DFT results

compound & symmetry & system & functional & result \\
\hline
Ti$_{5}$Al$_{11}$ & P4mm, #99 & +3.6% uniaxial strain along [110] & r2SCAN & lattice parameter a 3.968 Å; unit cell dimension c 16.27 Å; ρ 3.477 g/cm³; mean nearest-neighbor separation 2.749 Å; distance from titanium to the closest atom in its first coordination shell 2.739 Å; maximum distance from Ti to its first-shell neighbors 2.937 Å \\
In4AlPSb4 & R3m & - & r2SCAN & lattice parameter a 4.492 Å; unit cell dimension c 54.99 Å; ρ 5.206 g/cm³; mean nearest-neighbor separation 2.689 Å \\